{"formula": "ScRh5Zn4", "sg": "No. 123", "xc": "r2SCAN", "interband ε2 (0.5 eV)": 42, "interband ε2 (0.75 eV)": 35, "interband ε2 (1 eV)": 25, "interband ε2 (1.25 eV)": 17, "interband ε2 (1.5 eV)": 14, "interband ε2 (2 eV)": 14}
{"formula": "Mg5AgAu6", "sg": "No. 71", "xc": "r2SCAN", "interband ε2 (0.5 eV)": 74, "interband ε2 (0.75 eV)": 29, "interband ε2 (1 eV)": 24, "interband ε2 (1.25 eV)": 24, "interband ε2 (1.5 eV)": 25, "interband ε2 (2 eV)": 13}